HISS+SOC gives AgAuAlGaSe4 in I-4 (remark: doubtful: the cell and its end members may not have kept one structure) an energy relative to the composition-weighted average of AgAuGa2Se4 and AgAuAl2Se4 in their I-4 forms of 1.210 meV/atom.